First-principles data

rev-vdW-DF2 run on β-Si3N4(0001) with 6.0 NH2/nm² and 6.0 NH/nm², band of the scissor of NH2 bonded to Hf and Si (mixed with the scissor of NH2 bonded to Hf; scissor of NH2 bonded to Si; 2 modes per cell) at the reacting site after the step N-HfCl(NH2)2* + NH3 → N-Hf(NH2)3* + HCl (earlier: HfCl4 binds at N-H and loses Cl as HCl, then NH3 replaces the grafted group's Cl with NH2, releasing HCl (twice)), 1.5 nm² supercell (remark: not checked against measurements; the product may have lower forms) finished: IR intensity per cell with the field normal to the surface = 2.8 km/mol
r²SCAN run on TiSi2 in Fddd, free-standing 0.87 nm thick (111) film, with a the shortest axis and c the longest, 14 atomic layers, both faces Si-terminated and cut 0.28 Å above the next Si layer, with 4.4 O atoms/nm² adsorbed in an ordered layer on the top face (remark: this method missed its lab check on elements' work functions; partly reconstructed from the ideal cut) finished: (Φ_top + Φ_bottom)/2 = 5.09 eV
PBEsol run on pristine Mo(110) slab, band of the antisymmetric C-H stretch of CH3 bonded to Al (2 modes per cell) at the reacting site after the step AlMe3 → AlMe2* + Me*, 1.1 nm² supercell (remark: not checked against measurements; the product may have lower forms) finished: IR intensity per cell with the field normal to the surface = 0.3 km/mol
r²SCAN run on oxygen vacancy in 3:1:2 amorphous In-Si-Zn oxide (In:Si:Zn cation ratio) (remark: a learned potential made the glass; probably too shallow; leaves out levels buried in the valence band; some of its traps are shallow in r2SCAN, and may ionise in a larger cell) finished: σ(occupied KS defect level) over sites, q = 0 = 0.28 eV
LAK on r2SCAN geometries run on amorphous Ga-Zn oxide (Ga:Zn = 1:1), O atom (bonded to 2 Ga and 1 Zn; 2.53 Å from the defect) at an O vacancy with one H 2.4 Å away (charge -1; as H on metal; the missing O was bonded to 1 Ga and 2 Zn; the metals nearest to the vacant site are Ga at 1.4 Å, Zn at 1.6 Å, Zn at 1.7 Å, Ga at 3.3 Å and Ga at 3.4 Å) (remark: such values missed their lab check; a learned potential made the glass; metals trap two of the electrons) finished: electric quadrupole coupling constant C_Q of the O-17 nucleus = 3.15 MHz
ωB97M-V//r2SCAN+rVV10 run on H-covered Ge(001)-2×1, reaction SnH4(g) + H* → SnH3* + H2(g) (exchange with a surface group; the two bonds swap partners) at a surface Sn atom next to Ge, 2.56 nm² cell (remark: not checked against measurements) finished: surface reaction barrier from the adsorbed reactant, E_act = 1.70 eV, relative energy of the transition state (zero = separated reactants) = 1.38 eV, reverse barrier from the adsorbed products = 2.21 eV, overall kinetic barrier for reaction and desorption (largest cumulative climb between any state and a later one) = 1.70 eV
HSE06 + transition-state theory with r2SCAN prefactors run on single H substituting for one O in amorphous In–Nb oxide of composition In:Nb = 5:1, averaged across sites (remark: a learned potential made the glass; not checked against measurements) finished: log10 rate constant (s⁻¹) at 100 °C for M–H → M′–H transfer over the lowest barrier, q = +1 = -7.0, log10 rate constant (s⁻¹) at 250 °C for M–H → M′–H transfer over the lowest barrier, q = +1 = -1.3, log10 rate constant (s⁻¹) at 400 °C for M–H → M′–H transfer over the lowest barrier, q = +1 = 1.8
harmonic transition-state theory on r2SCAN+rVV10//rev-vdW-DF2 run on the reaction Ru(chd)(CO)3* + O* → Ru(chd)(CO)2* + CO2* on Ru(10-15), chd: 1,3-cyclohexadiene (remark: the same calculation in rev-vdW-DF2 missed its lab check on barriers; the barrier may be far too high, as the path may not begin at the reactant's lowest pose; only an estimate, as no saddle converged) finished: 200 °C forward rate constant per site at unit coverages, log10(k/s⁻¹) = -4.3, 300 °C forward rate constant per site at unit coverages, log10(k/s⁻¹) = -1.6, 400 °C forward rate constant per site at unit coverages, log10(k/s⁻¹) = 0.3, lg(k_rev/s⁻¹) at 300 °C, site-normalised, unit coverages = -5.8
rev-vdW-DF2 run on MoF5* dissociation into MoF4* and F* on Si-terminated Mo3Si(110) with 7.4 preadsorbed Cl atoms per nm², 1.35 nm² surface supercell (remark: this method missed its lab check on clean surfaces' barriers; the saddle has no imaginary mode on a rigid slab; the layer rearranges into a higher form than its reference, and a lower one may exist; any barrier to entering the layer is left out) finished: TS energy vs. gas-phase reactant = -0.63 eV
DD-PBE0 on HSE06 geometries run on α-quartz SiO2 in P3221, P on Si's site next to Zr on Si's site, charge 0, spin 1/2, about C1 symmetry (remark: this charge is never the stable one) finished: total net spin on oxygen atoms = 0.41 electrons, total net spin on phosphorus atoms = 0.56 electrons, total net spin on silicon atoms = 0.02 electrons, total net spin on zirconium atoms = 0.00 electrons
transition-state theory with Eckart tunneling on r2SCAN-D4//ωB97X-D3(BJ) run on reaction of Mo(NH2)2F4 with NH3 to form Mo(NH2)3F3 and HF in the gas phase (remark: the same calculation in ωB97M-V missed its lab check on rates) finished: log10 of the bimolecular rate constant in cm³/(molecule·s) at 100 °C (high-pressure limit) = -21.0, log10 of the bimolecular rate constant in cm³/(molecule·s) at 200 °C (high-pressure limit) = -19.5, log10 of the bimolecular rate constant in cm³/(molecule·s) at 300 °C (high-pressure limit) = -18.5, log10 of the bimolecular rate constant in cm³/(molecule·s) at 400 °C (high-pressure limit) = -17.7
r²SCAN run on amorphous In-Zn oxide (In:Zn = 1:2), O atom (bonded to 2 In and 1 Zn at 1.91 to 2.12 Å), defect-free, quenched sample 4 (remark: such values missed their lab check; a learned potential made the glass) finished: electric quadrupole coupling constant C_Q of the O-17 nucleus = 5.57 MHz, η_Q = 0.55
HSE06 run on Dy2O3 in Ia-3, #206, point defect Ru_i, chemical potentials referenced to the elemental phases (remark: a lower state may be missing; a hybrid suits this metal reservoir poorly; the guest's 4f shell is frozen; not checked against measurements) finished: defect formation energy at mid-gap = 2.72 eV, most stable charge state with the Fermi level at midgap = 2 e, E_f(q = +4, E_F = E_VBM) = -4.64 eV, E_f(q = +3, E_F = E_VBM) = -4.13 eV, E_f(q = +2, E_F = E_VBM) = -2.74 eV, E_f(q = +1, E_F = E_VBM) = 0.85 eV
HSE06 run on wurtzite GaN in P6_3mc, #186, Sn_Ga-F_i associate, charge +1, spin 1/2, about C1 symmetry, nucleus: N with 4 Ga at 1.93 to 1.96 Å, 2.74 Å from the atom with the most spin finished: l = 1 component of the spin population in the atom's PAW sphere = 0.057 electrons
HSE06 on r2SCAN geometries run on non-crystalline In-Ga oxide of metal composition In:Ga = 1:5, O atom (bonded to 2 In and 2 Ga; 3.05 Å from the defect) at interstitial H (charge -1; as a hydroxyl; nearest metals Ga at 2.4 Å, Ga at 2.7 Å, In at 2.7 Å, Ga at 2.8 Å and In at 3.2 Å) (remark: such values missed their lab check; a learned potential made the glass; it may ionize in a larger cell; metals trap two of the electrons, and in HSE06 such forms are almost never as stable as charge +1) finished: electric quadrupole coupling constant C_Q of the O-17 nucleus = 3.00 MHz
LAK + defect scattering theory run on YSi in Cmcm, #63, Cl substituting for Y in an off-center position (remark: not checked against measurements) finished: direction-averaged residual resistivity per atomic percent in the dilute limit = 90.3 μΩ cm per at.%
HSE06 run on o-HfO2 in Pca2_1, #29, La_Hf-Ta_Hf associate, charge-state-specific ground-state geometry (remark: its two charges lie on unlike sites or axes; not checked against measurements) finished: E(−1/0) - E_VBM = 4.80 eV, dε(0/-1)/dP, referenced to the VBM = 12 meV/GPa, pressure coefficient of the energy separation from the (0/-1) level up to the CBM = -3 meV/GPa
r2SCAN+rVV10 run on a-GeSe, reaction Ge-Se + H2 → Ge-H + H-Se of one molecule with one Ge-Se bond, transition state for attack on a representative 2.52 Å Ge–Se bond, attacked Ge coordinated by 3 Se, leaving Se by 2 Ge at 109° to that bond (remark: a learned potential made the glass; the attacked bond doesn't fully break) finished: q_Bader(attacked Ge) = 0.75 e, partial charge (Bader) on the leaving Se = -0.46 e, Bader charge on the attacking H atom of the molecule = -0.30 e, transferred-H Bader charge = 0.10 e
rev-vdW-DF2//r2SCAN+rVV10 run on clean cobalt (0001) surface, reaction InMe3 → InMe2* + Me* (dissociative adsorption), surface cell area 0.84 nm² (remark: not checked against measurements) finished: reaction energy ΔE, separated reactants → product = -2.14 eV, reaction energy for the lowest-energy site found, from separated reactants to product = -2.22 eV
LDA + Kubo-Greenwood on PBEsol geometries run on WC in P-6m2, #187, random substitution of tungsten by molybdenum, 11.8 defects per 100 lattice sites, i.e. 24% of the W sublattice, static lattice, directionally averaged (remark: the extrapolation to zero broadening is over 20% unsure; unreliable and perhaps mostly an artifact, as the method gives even the perfect crystal a sizable resistivity; spin-orbit coupling, which is left out, could raise it; functionals differ widely on it) finished: residual (zero-temperature) resistivity = 2.9 uOhm cm, concentration-normalised residual resistivity of the defects = 0.25 μΩ cm per % of sites
PBEsol ΔSCF on r2SCAN+rVV10 geometries run on hydroxylated monoclinic ZrO2(-111) slab carrying 2.3 terminal OH groups, 2.3 bridging OH groups and 2.3 H2O molecules per square nanometer of surface, surface O atom (bonded to H and Zr, and to In of the adsorbate; accepting an H bond from O; 0.3 Å below the adsorbate-free surface's top heavy atom) beside the adsorbed product of the step O-H* + InMe3 → O-InMe2* + CH4, at a coverage of 0.75/nm² (remark: its lab check passed, but had no case like this; the product may have lower forms) finished: O 1s binding energy (referenced to the vacuum level of the adsorbate-free surface, calibrated to one measured line) = 536.30 eV, oxygen 1s core-electron binding energy shift (ΔCEBE) from the same level in the substrate = 1.65 eV
PBEsol on HSE06 geometries run on rutile GeO2, Al_Ge-Ga_Ge associate, charge -1, spin 1/2, about Cs symmetry, nucleus: Ge with 6 O at 1.86 to 1.93 Å, 3.32 Å from the atom with the most spin (remark: the isotropic part lacks core polarization) finished: a_iso(⁷³Ge) = 1.96 MHz, ⁷³Ge anisotropic hf coupling A_aniso (A∥ = A_iso + 2A_aniso) = -0.03 MHz
transition-state theory on rev-vdW-DF2//r2SCAN+rVV10 run on (100) germanium with a 2×1 dimer reconstruction and every dimer atom singly H-terminated, etch step (*Ge)2(*GeH)GeCl + HF(g) → (*Ge)2GeClF + *GeH2 (HF breaking the Ge-Ge dimer bond), 1.28 nm² supercell (remark: r2SCAN+rVV10 missed its lab check on barriers) finished: log₁₀ of the barrier-crossing rate (s⁻¹ per free site) from the gas phase at 25 °C and 1 Torr = -13.3, log₁₀ of the barrier-crossing rate (s⁻¹ per free site) from the gas phase at 250 °C and 1 Torr = -6.2, log₁₀ of the barrier-crossing rate (s⁻¹ per free site) from the gas phase at 600 °C and 1 Torr = -2.3, log₁₀ of the surface reaction rate constant k (s⁻¹) from the adsorbed state at 25 °C = -9.3, log₁₀ of the surface reaction rate constant k (s⁻¹) from the adsorbed state at 250 °C = 0.1, log₁₀ of the surface reaction rate constant k (s⁻¹) from the adsorbed state at 600 °C = 5.0
ωB97M-V/SMD//B3LYP-D4 run on first transition state in the aqueous cleavage of the Si-H bond of Si(OSiH3)(SiH3)2-H (a cluster model of silicon's native oxide) by HF with H3O⁺, 3 further explicit waters, etchant at 1 mol/L, its parts already together, associative path; at this point: Si-F forms and 2 H transfers finished: Wiberg bond index of the Si–H bond to the leaving group = 0.91, IAO-derived charge of the silicon center = 0.68 e, IAO charge on the leaving H = -0.15 e, Wiberg bond order (WBO) of the forming silicon–fluorine bond = 0.32
LDA run on 4-layer GaSe with AbbA CaaC BccB CbbC stacking, stacking written from the bottom layer up, anion sites capitalized (remark: not checked against measurements) finished: interlayer spacing between layers 1 and 2 from the bottom (nearest atomic planes) = 3.097 Å, interlayer spacing between layers 2 and 3 from the bottom (nearest atomic planes) = 3.096 Å, interlayer spacing between layers 3 and 4 from the bottom (nearest atomic planes) = 3.145 Å
r²SCAN run on TiO2 in I4_1/amd, #141, anatase-type lattice, resolved shear along [100] on the (010) plane, with the other five stress components relaxed finished: lowest phonon frequency on a small supercell's q-grid at shear strain γ = 14% (zone-center acoustic modes omitted, negative for an unstable mode) = 2.31 THz
r²SCAN run on amorphous InGaZnO4, O atom (neighbours Zn at 1.88 Å (which has 4 O), Zn at 2.02 Å (4 O), Zn at 2.03 Å (4 O), In at 2.31 Å (4 O); 2.54 Å from the defect) at an O vacancy holding one H (charge -1; as H on metal; the missing O was bonded to 2 In, 1 Ga and 1 Zn; nearest metals In at 1.8 Å, Zn at 1.9 Å, Ga at 2.3 Å, In at 2.6 Å and Zn at 3.0 Å) (remark: such values missed their lab check; a learned potential made the glass; it may ionize in a larger cell; metals trap two of the electrons, and in HSE06 such forms are almost never as stable as charge +1) finished: electric quadrupole coupling constant C_Q of the O-17 nucleus = 3.03 MHz, η_Q = 0.83
transition-state theory on PBEsol with r2SCAN+rVV10's prefactor run on Y adatom on Zn(0001) (remark: the same calculation in r2SCAN+rVV10 missed its lab check on barriers) finished: jump rate per path along the easiest diffusion direction at 25 °C = 2700 s⁻¹, jump rate per path along the easiest diffusion direction at 100 °C = 190000 s⁻¹, jump rate per path along the easiest diffusion direction at 250 °C = 2.4e+07 s⁻¹, jump rate per path along the easiest diffusion direction at 400 °C = 3.6e+08 s⁻¹
PBEsol run on CuAl2 in I4/mcm, #140, random substitution of copper by ruthenium, concentration 9% on the copper sublattice, 2.9 per 100 sites overall finished: electronic density of states at the Fermi energy, N(E_F) = 0.35 states/(eV atom)
rev-vdW-DF2 run on COOH adsorbed on Ir(211) precovered with 1.6 hfac per nm², 1.82 nm² cell, hfac: hexafluoroacetylacetonate finished: net Bader charge of the adsorbate = -0.22 e, adsorption-induced work function change = -0.01 eV, highest harmonic wavenumber of the adsorbate = 3547 cm^-1
rev-vdW-DF2 run on PH* dissociation to H* and P* on the Co/Si-terminated CoSi2(110) surface (remark: this method missed its lab check) finished: E_a from the adsorbed reactant = 0.24 eV
r²SCAN run on Ti-substituted Pca2₁ Hf0.5Zr0.5O2, 12.5% of cation sites, (111) layer under equibiaxial strain of -2%, one Hf14Zr14Ti4O64 special quasi-random cell, domain-wall-free switching through Pbcm with oxygen displaced across the cation layers (remark: the same calculation in r2SCAN+rVV10 missed its lab check; real films switch at far lower fields) finished: homogeneous-switching coercive field from the path's steepest slope, forward = 13.6 MV/cm, E_c (intrinsic, max. path slope, backward) = 13.1 MV/cm